BLYP gives LuMn<sub>2</sub>O<sub>6</sub> (P-31m) a density of states within about 0.2 eV of the Fermi energy of 0.490 states/eV per atom, a DOS spin polarization near E<sub>F</sub> of 100 % and a maximum site-projected spin moment of 2.355 Bohr magnetons.

WC gives SrZn<sub>2</sub>Al<sub>2</sub> (I4/mmm) (on the lattice of LaZn2Al2) a density of states within about 0.2 eV of the Fermi energy of 0.351 states/eV per atom.